Calculated properties

formula  symmetry  case  theory  remark  defect concentration nd that lowers κL by 10% at 300 K [cm⁻³]  defect concentration nd that lowers κL by 50% at 300 K [cm⁻³]
4H-SiC  P6₃mc  point defect Au_Si, 4H, Si(h) site, charge state -1, 2 unpaired electrons, free-carrier scattering neglected, directionally averaged  HSE06 (partly with r²SCAN force constants) + T-matrix and Boltzmann transport  the same calculation in r2SCAN missed its lab check on dopants that give free carriers; the defect's scattering is probably a little low; leaves out scattering by the defect's spin or reorientation; from a small supercell, whose images affect the defect strongly; the force constants are rough  8.5e+17  1.7e+19